Computed values

reaction Ru(acac)3* → Ru(CH3C(O)CHC(CH2)O)(acac)2* + H* on Ru(0001) precovered with 12.6 Si per nm², 1.59 nm² cell, acac: acetylacetonate by r2SCAN+rVV10//rev-vdW-DF2 (remark: the same calculation in rev-vdW-DF2 missed its lab check on clean surfaces' barriers; the surface itself rearranges; an adsorbed state may be short-lived; the layer has a lower arrangement that the search missed; the barrier may be far too high, as the path may not begin at the reactant's lowest pose; the layer rearranges into a lower form than its reference; the search may have missed a lower arrangement of the layer; only an estimate, as no saddle converged) → activation energy (Ea) relative to the adsorbed reactant state 0.08 eV
unimolecular decomposition of GeI3(g) to GeI2(g) and I(g) by CCSD(T)//ωB97X-D3(BJ) (remark: not checked against measurements) → BDE at 0 K 0.99 eV